First-principles data

L12 PdCu3 (space group Pm-3m), +2% biaxial strain in the (111) plane; WC; density of states within about 0.2 eV of the Fermi level: 0.362 states/eV per atom; mean Fermi velocity: 6.550 10⁵ m/s; energy relative to the unstrained cell: 7.272 meV/atom; mean in-plane stress, positive in tension: 5.303 GPa